Calculated properties

When TiTaRe$_2$ (Fm$\bar{3}$m) is calculated with revTPSS, the density of states N(E) averaged over approximately E$_F$ ± 0.4 eV is 0.533 states/eV per atom.
We ran PET-MAD-S 1.6 (machine-learned potential) on a sheet of Cu2Sb2Se5 (P-3m1) (1 layer) (remark: doubtful: it includes the strain energy of another functional's geometry) and found that its ΔE$_f$ is -0.2 eV atom⁻¹.
We ran rev-vdW-DF2 on a nanosheet of PbBrI (R3m) (layer count 3) (remark: doubtful) and found that its valence band maximum below the vacuum level is 6.3 eV.
We ran PBE on ordered SnS$_{1.25}$Te$_{0.75}$ (R3m) and found that its mass density is 4.950 g cm⁻³, its average nearest-neighbor distance ⟨d$_{NN}$⟩ is 2.706 Å, its unit cell dimension a is 7.755 Å, its unit-cell edge length c is 19.67 Å and its average distance from Te to its 3 nearest neighbors is 2.978 Å.